First-principles data

r2SCAN meta-GGA gives InAl5As3P3 in P3m1, trigonal an electron band mass of 0.33 mₑ.
SCAN predicts that HfZr3SnO10 in R3m, rhombohedral has an electron band mass of 5.52 mₑ.
r2SCAN meta-GGA predicts that Mg3Hg3Se2Te4 in P3m1, trigonal has an electron band mass of 0.06 mₑ.
r2SCAN meta-GGA predicts that K2InYI6 in R3, rhombohedral has an electron band mass of 0.79 mₑ.
HSE06 hybrid DFT gives Mg3ZnSTe3 in R3m, rhombohedral an electron band mass of 0.19 mₑ.
DFT (PBEsol) gives BaOCl in C2/m, monoclinic an electron band mass of 0.75 mₑ.
r2SCAN meta-GGA predicts that LiOsBi2O6 in R3, rhombohedral has an electron band mass of 1.86 mₑ.
HSE06 hybrid DFT predicts that SrCF in C2/m, monoclinic (biaxial ε∥ = -4.5%, (001) plane) has an electron band mass of 0.84 mₑ.